First-principles data

With PBEsol, we obtain for Fe₇Ni₃ (C2/m, #12) a mean atomic volume of 10.8 A^3/atom.

Calculations on a neutral S vacancy (next to 1 Sc and 5 Y) in Y4ScS5 (I4/mmm) (50-atom cell, from the pure elements) with PBEsol yield a defect formation enthalpy ΔH_f of 4.13 eV.